DFT results

Formula	Symmetry	Case	Method	Density of states N(E) averaged over approximately EF ± 0.4 eV [states/eV per atom]	Strain energy per atom [meV per atom]	Half-trace of the in-plane stress tensor (compression negative) [GPa]
TaTiZr4N6	Amm2, orthorhombic	(100) biaxial strain, ε = -1%	DFT (PBEsol)	0.335	4.412	-6.192
W4HfSi3C8	P3m1, trigonal	+3% biaxial strain in (0001), no Poisson relaxation	DFT (r2SCAN)	0.451	32.00	13.13